Simulation summary

orthorhombic calcium zirconium trioxide, Gd dopant on a Ca site, 1/8 substitution | HISS | calculated widest band gap in the vicinity of the Fermi level: 6.263 eV | calculated energy gap between occupied and unoccupied states: 0.000 eV
Cr2FeGaN [P4/mmm, no. 123], neutral Fe antisite on the Cr site, 30-atom supercell | r2SCAN | electronic density of states near the Fermi level (within about 0.4 eV): 0.676 states/eV per atom | electron spin polarization in an energy window around E_F: 0.56 % | total magnetization of the cell: 46.26 μ_B | highest spin magnetic moment among all atomic sites: 2.542 μ_B
Ta5Mo4Co, (110)-oriented film, thickness ~9 Å, Ni replacing the outermost Co atoms | HSE06 | electronic density of states near the Fermi level (within about 0.2 eV): 0.556 states/eV per atom
La3GaO [C2/m, no. 12], neutral vacancy on the La sublattice (15-fold site), 30-atom supercell | AM05 | electronic density of states near the Fermi level (within about 0.4 eV): 0.992 states/eV per atom
BaRuIrGe2 [I-4m2, no. 119], (1 0 0)-oriented surface, 17.1 Å thin film | r2SCAN | electronic density of states near the Fermi level (within about 0.2 eV): 0.421 states/eV per atom
ScAlGe [P4/nmm], (100) surface, 3.9 Å film | PET-MAD-S 1.6 (machine-learned potential) | surface energy σ: 1.3 J/m^2
Cs5CuBi2 [R-3m, no. 166] | rev-vdW-DF2 | m_e*: 0.15 m0
Zr2Pd3NiAl2 [P3m1, no. 156], neutral vacancy on the Al sublattice (next to 3 Ni and 3 Pd), 32-atom cell, μ_i = μ_i(pure element) | MACE-MPA-0 (machine-learned potential) | defect formation enthalpy ΔH_f: 2.9 eV
Sr2ZnPBi [Cmc21], (100) surface, 8.8 Å film | LDA | calculated direct band gap: 0.479 eV
CdMgHg2S3Se [Pm, no. 6] | r2SCAN | volume per atom: 26 Å3/atom
Sc4In2O [I4/mmm, no. 139], (0 0 1)-oriented surface, 15.1 Å thin film | WC | electronic density of states near the Fermi level (within about 0.2 eV): 0.565 states/eV per atom
Ga4Al2AsSb5 [P1], neutral Sb-on-Al antisite (site 2 of 2), 36-atom cell, from the pure elements | r2SCAN | defect formation enthalpy ΔH_f: 2.2 eV